GGA-PBEsol run on single SnSe sheet adopting the SnS crystal structure, at -4% biaxial strain, in a form that is relaxed from a start with the two planes slid opposite ways, and the metals close together between the chalcogens, on the polar form's lattice (remark: not checked against measurements; the gap closes, so it's sensitive to the k-mesh; it has no polar well) finished: total energy minus that of the polar form = 274.90 meV per 4-atom cell
GGA-PBEsol run on single layer of SnS-type SnSiSSe with Si and S in the upper sublayer and Sn and Se in the lower sublayer, polar displacement along the zigzag axis, polar-form lattice (remark: not checked against measurements; the gap closes away from the polar form, so it's sensitive to the k-mesh) finished: total energy minus that of the polar form = 542.73 meV per 4-atom cell
r²SCAN run on single SiS sheet adopting the SnS crystal structure, with the polar displacement along the diagonal, on its own relaxed lattice (remark: not checked against measurements; the gap closes away from the polar form, so it's sensitive to the k-mesh; the gap closes, so it's sensitive to the k-mesh) finished: total energy minus that of the polar form = 449.85 meV per 4-atom cell
r²SCAN run on an SnS-type monolayer of Ge2SSe (Ge and S above, Ge and Se below), in a form with no polar shift, on its own relaxed lattice (remark: not checked against measurements; the gap closes away from the polar form, so it's sensitive to the k-mesh) finished: total energy minus that of the polar form = 251.48 meV per 4-atom cell
LDA run on SnS-type SiGeS2 monolayer, SiS side up and GeS side down, polar displacement along the zigzag axis, polar-form lattice (remark: not checked against measurements; the gap closes away from the polar form, so it's sensitive to the k-mesh) finished: total energy minus that of the polar form = 506.17 meV per 4-atom cell